First-principles data

formula	space group	system	method	remark	result
hexagonal Ho(10-10)/SiO2(101) [P4_32_12] interface	-	-	r2SCAN+rVV10	-	dipole potential step across the interface -0.62 eV
ScMnRh6	P4/mmm, No. 123	-	r2SCAN+SOC	-	magnetocrystalline anisotropy K -0.049 MJ/m³; MAE -0.035 meV per magnetic atom
Mg4Ir2B3	C2/m, No. 12	-	DFT (r2SCAN)	-	Ir-site V_zz 33.4 ×10²¹ V/m²; asymmetry parameter η of the Ir EFG tensor 0.20; magnitude of the Ir quadrupole coupling constant 659 MHz; Ir NQR frequency ν_NQR (highest line) 332 MHz
SrIr6SiAs3	P-6m2, No. 187	-	DFT (r2SCAN)	-	asymmetry parameter η of the As EFG tensor 0.25
Ag2In2Se3S	C2, No. 5	-	r2SCAN+rVV10	-	Ag RMS displacement per axis at 0 K 0.058 Å; In RMS displacement per axis at 0 K 0.044 Å; Se RMS displacement per axis at 0 K 0.047 Å; S RMS displacement per axis at 0 K 0.056 Å
α-quartz GeO2	P3_121, No. 152	defect pair of Ge-site Al and H in an interstitial position	PBE0	-	donor level (0/+1) above E_v 1.01 eV
Zr2Co	I4/mcm, No. 140	-	r2SCAN+SOC	-	μ_orb of Co (spins ∥ [110]) 0.039 μB; Co orbital moment for magnetization along the c axis 0.046 μB
Cs2NaCrBr6	P-3m1, No. 164	-	r2SCAN+SOC	-	magnetocrystalline anisotropy K 0.0052 MJ/m³; MAE 0.010 meV per magnetic atom
CoRhPt	C2/m, No. 12	-	DFT (r2SCAN)	-	Pt-site V_zz 5.67 ×10²¹ V/m²; asymmetry parameter η of the Pt EFG tensor 0.34
ScIr3Si7	R-3c, No. 167	Mössbauer hyperfine parameters of 193Ir	DFT (r2SCAN)	-	quadrupole splitting ΔE_Q of Ir -1.65 mm/s; Ir-site V_zz -10.0 ×10²¹ V/m²; asymmetry parameter η of the Ir EFG tensor 0.64
monoclinic ZrO2	P21/c	Ge on Zr's site next to Si on Zr's site	PBE0	some electrons of Ge_Zr–Si_Zr(-4) may be the host's own; some electrons of Si_Zr(-2) may be the host's own; a level of Ge_Zr–Si_Zr may be missing	binding energy E_b for Ge_{Zr}^-2 + Si_{Zr}^-2 → (Ge_{Zr}–Si_{Zr})^-4 (> 0 is attractive) -0.29 eV
hexagonal K3Bi(0001) with a face-centered cubic Au(111) overlayer	-	-	r2SCAN+rVV10 with HSE06 band edges	this method failed a lab check: a barrier's change between two metals on one substrate	Schottky barrier to the valence band 0.60 eV
Cs2HgAlBr5	I4mm, No. 107	-	r2SCAN+rVV10	-	Hg-site V_zz -1.41 ×10²¹ V/m²; asymmetry parameter η of the Hg EFG tensor 0.00
Sr2RhIrGe2	Ibam, No. 72	-	r2SCAN+rVV10	-	Ir-site V_zz 5.80 ×10²¹ V/m²; asymmetry parameter η of the Ir EFG tensor 0.54; magnitude of the Ir quadrupole coupling constant 114 MHz; Ir NQR frequency ν_NQR (highest line) 59.9 MHz
Ba6AuSe2I3	C2/m, No. 12	Mössbauer hyperfine parameters of 197Au	r2SCAN+rVV10	-	quadrupole splitting ΔE_Q of Au -0.08 mm/s; Au-site V_zz -0.74 ×10²¹ V/m²; asymmetry parameter η of the Au EFG tensor 0.36
kappa-Al2O3	-	Al-site Ti, 4a site (0.17, 0.03, 0), most favorable growth conditions for the defect	r2SCAN with HSE06 band edges	-	formation energy with the Fermi level at midgap -0.10 eV
La2Ni3IrAs4	P-4m2, No. 115	-	DFT (r2SCAN)	-	distance to the convex hull 36 meV per atom
NaTlInCl3	P2_1/m, No. 11	-	r2SCAN+rVV10 shifted to the HSE06 gap	-	α_direct at λ = 589 nm 10 per μm
PuSnBr5	P-1, No. 2	-	r2SCAN+rVV10	-	occupation n_4p per Br atom 5.3; centroid of the occupied Br 4p PDOS (E_VBM = 0) -2.52 eV
Fe3Rh2	R-3m	-	r2SCAN+SOC	-	Rh orbital moment for magnetization along the c axis 0.072 μB; m_orb(Rh) for M ∥ a 0.071 μB
TlOsF6	R-3m, No. 166	-	DFT (r2SCAN)	-	Os-site V_zz -2.28 ×10²¹ V/m²; asymmetry parameter η of the Os EFG tensor 0.01; magnitude of the Os quadrupole coupling constant 47.4 MHz; Os NQR frequency ν_NQR (highest line) 23.7 MHz
MgIr3Si7	R-3c, No. 167	-	DFT (r2SCAN)	-	Ir-site V_zz 4.02 ×10²¹ V/m²; asymmetry parameter η of the Ir EFG tensor 0.11
Ag2RhF6	P42/mnm	-	DFT (r2SCAN)	-	spin wave stiffness parameter D_sw 390 meV Å²; exchange stiffness 1.2 pJ/m
NiAs2O	C2/m, No. 12	-	DFT (r2SCAN)	-	d_NN(Ni–O) 1.86 Å; d_NN(Ni–As) 2.37 Å; As–As nearest-neighbor distance 2.45 Å
Sc3IrGa5	P-62m, No. 189	-	DFT (r2SCAN)	-	Ir-site V_zz -4.12 ×10²¹ V/m²; asymmetry parameter η of the Ir EFG tensor 0.00
Ca6Pt2Au	Immm, No. 71	-	DFT (r2SCAN)	-	Pt-site V_zz -1.32 ×10²¹ V/m²; asymmetry parameter η of the Pt EFG tensor 0.56; Au-site V_zz 2.56 ×10²¹ V/m²; asymmetry parameter η of the Au EFG tensor 0.13; magnitude of the Au quadrupole coupling constant 33.8 MHz; Au NQR frequency ν_NQR (highest line) 16.9 MHz
Sc3WFe8	R3m	-	r2SCAN+SOC	-	W orbital moment for magnetization along the c axis 0.090 μB; m_orb(W) for M ∥ a 0.090 μB
Sc2Ir2Ga3	C2/m, No. 12	-	DFT (r2SCAN)	-	magnitude of the Ir quadrupole coupling constant 294 MHz; Ir NQR frequency ν_NQR (highest line) 162 MHz
Zr2PdAu	P4/mmm, No. 123	-	DFT (r2SCAN)	-	asymmetry parameter η of the Zr EFG tensor 0.19
Sc4AuCSb	Cmcm	197Au Mössbauer spectrum	DFT (r2SCAN)	-	quadrupole splitting ΔE_Q of Au 4.16 mm/s; Au-site V_zz 38.3 ×10²¹ V/m²; asymmetry parameter η of the Au EFG tensor 0.39
Ti5V8	R-3m	-	r2SCAN+SOC	-	magnetocrystalline anisotropy K 0.0079 MJ/m³; MAE 0.0048 meV per magnetic atom; anisotropy field 0.090 T; hardness parameter κ 0.45; theoretical (BH)_max 9 kJ/m³
Y8PtAu2	C2/m, No. 12	-	DFT (r2SCAN)	-	worst-axis resistivity scaling figure of merit ρ_0 × λ 59.5 ×10⁻¹⁶ Ω m²